Simulation summary

According to rev-vdW-DF2, Se3 Te5 Ti3 V1 (No. 156) has a net magnetic moment μ of 0.07 μB per atom.